Simulation summary

crystal & symmetry & case & functional & remark & result \\
\hline
BaIr$_{2}$PdGa$_{4}$ & R$\bar{3}$m & neutral gallium vacancy (V$_{Ga}$) (13-fold site), 32-atom host supercell, chemical potentials taken from the elemental phases & HSE06 & doubtful: it includes the strain energy of another functional's geometry & defect formation energy 2.26 eV \\
TaCo$_{3}$ & P6$_{3}$/mmc & (0001) surface plane, thickness t = 4.1 Å & EAM (force field) & - & surface energy 2.03 J/m2 \\
Zr$_{6}$C$_{2}$N$_{3}$O & C2/m & - & PBEsol & - & density of states within about 0.4 eV of the Fermi level 0.271 states/eV per atom; shear modulus (Hill average) 156.9 GPa; Young's modulus (Hill average) 387.6 GPa; highest zone-centre vibration of the computed cell 615.7 cm⁻¹; energy of mixing from Zr6C5O and Zr6N5O in the C2/m structure -32.21 meV/atom; Poisson's ratio (Hill average) 0.236 \\
PbZnTe$_{2}$ & R3m & 2D form, 2 layers thick & rVV10 & - & cleavage energy 0.34 J/m2 \\
Zr$_{3}$C$_{2}$Si & P6$_{3}$/mmc & neutral silicon vacancy (V$_{Si}$), 36-atom host supercell, chemical potentials taken from the elemental phases & HSE06 & doubtful: it includes the strain energy of another functional's geometry & defect formation energy 2.05 eV \\
LaZnIn & P63mc & Ag substituting for In, 1 in 8 & HSE06 & - & density of states within about 0.4 eV of the Fermi level 0.358 states/eV per atom \\
Ca$_{2}$LaAlN & P4/mmm & - & TM & - & density of states within about 0.4 eV of the Fermi level 0.805 states/eV per atom \\
CuAlTe$_{2}$ (copper aluminium ditelluride) & Pm & - & rVV10 & without LO-TO splitting & top optical phonon 321 cm-1 \\
Co$_{2}$NiCuAl$_{4}$ & Amm2 & neutral copper-on-nickel antisite (Cu$_{Ni}$), 32-atom host supercell, chemical potentials taken from the elemental phases & PBEsol & - & defect formation energy 0.81 eV \\
Li$_{2}$RaSnSe$_{4}$ & I$\bar{4}$2m & (100) surface plane, thickness t = 7.1 Å & HSE06 & - & surface energy 0.31 J/m2 \\
Ca$_{3}$MgS$_{3}$O & Amm2 & - & PBEsol & - & hole mass (harmonic mean over directions) 0.605 m_e; shear modulus (Hill average) 35.53 GPa; Young's modulus (Hill average) 89.02 GPa; highest zone-centre vibration of the computed cell 417.9 cm⁻¹; Poisson's ratio (Hill average) 0.253; longitudinal speed of sound in a polycrystal 6.414 km/s \\
Nb$_{2}$In & P2$_{1}$/m & - & OFR2 & doubtful: the average over energy may be far from the value at the Fermi level itself, and can even change the other way & density of states within about 0.4 eV of the Fermi level 0.712 states/eV per atom \\
VNi$_{5}$ & C2/m & - & SevenNet-l3i5 (machine-learned potential) & - & energy of formation -0.21 eV/atom \\
PbCl$_{2}$ (plumbous chloride) & - & (001)-cut slab, around 9 angstroms thick, outermost chlorine swapped out for fluorine & LDA & - & electron affinity 2.72 eV \\
Ta5Cu & C2/m & (110) surface, 9.6 Å film & r2SCAN & - & work function 3.80 eV \\
Hf$_{4}$InSn & P4/mcc & (101) surface plane, thickness t = 6.5 Å & PBEsol & - & theoretical band gap 0.00 eV \\
Y$_{5}$ScAs$_{3}$Te$_{3}$ & Cm & - & r2SCAN & - & mean distance from Sc to its 6 nearest neighbours 2.924 Å; mean distance from Y to its 6 nearest neighbours 2.995 Å \\
ordered Sb$_{2}$Se$_{0.5}$Te$_{2.5}$ & P2/m & 2D form, 2 layers thick & MACE-MPA-0+D3(BJ) (machine-learned potential) & - & cleavage energy 0.48 J/m2 \\
Cu$_{2}$CrS$_{4}$ & I$\bar{4}$2m & - & rVV10 & - & elastic constant C33 35.21 GPa; elastic constant C44 11.35 GPa; Poisson's ratio (Hill average) 0.262 \\
Zr2CoS4 & Cm & P substituting for S (site 4 of 4), 25% P & HSEsol & - & net spin moment of the cell 2.021 μB; largest spin moment on one atom 1.986 μB \\
ordered Ba$_{0.5}$Sr$_{0.5}$PtGa & P$\bar{3}$m1 & (11$\bar{2}$0) surface plane, thickness t = 4.4 Å & optB88-vdW & doubtful & density of states within about 0.2 eV of the Fermi level 0.437 states/eV per atom \\
Mg$_{2}$TaPd$_{9}$ & P4/mmm & neutral nitrogen at an interstitial site (N$_{i}$), 24-atom host supercell, chemical potentials taken from the elemental phases & HSE06 & doubtful: it includes the strain energy of another functional's geometry & defect formation energy 1.39 eV \\
Si7GeSn6 & Imm2 & neutral Sn vacancy (site 5 of 6), 28-atom cell, from the pure elements & PET-OMAD-S (machine-learned potential) & - & defect formation energy 1.21 eV \\
ordered ZnS$_{0.4}$Se$_{0.2}$Te$_{0.4}$ & Cm & (010) surface plane, thickness t = 6.0 Å & HSE12 & - & theoretical smallest direct gap 3.314 eV \\
RhSbSe$_{4}$ & C2/m & - & PET-MAD-S 1.6+D3(BJ) (machine-learned potential) & without LO-TO splitting & top optical phonon 241 cm-1 \\
La$_{9}$Ga$_{4}$ & I4/m & (110) surface plane, thickness t = 8.6 Å & optB88-vdW & - & density of states within about 0.2 eV of the Fermi level 1.083 states/eV per atom \\
ordered Mg$_{0.5}$Zn$_{0.5}$O & P3m1 & neutral zinc vacancy (V$_{Zn}$), supercell size: 36 atoms & LDA & - & net spin moment of the cell 2 μB; largest spin moment on one atom 0.331 μB \\
ordered PbS$_{0.25}$Te$_{0.25}$Se$_{0.5}$ & P2$_{1}$/m & - & GFN1-xTB (tight binding) & - & transverse speed of sound in a polycrystal 2.183 km/s; elastic Debye temperature 244.9 K \\
SrMg2Rh2 & I4/mmm & neutral Rh vacancy, 25-atom cell & LDA & - & density of states within about 0.4 eV of the Fermi level 0.468 states/eV per atom \\
TlCdAsBr$_{6}$ & P312 & (11$\bar{2}$0) surface plane, thickness t = 10.4 Å & r2SCAN & - & theoretical band gap 3.35 eV \\
TiMnO4 & P2/c & - & r2SCAN+rVV10 & not the ground state & volume 9.6 Å³/atom \\
TiRh$_{6}$Au$_{2}$ & Immm & - & PBEsol & - & volume 14.3 Å³/atom \\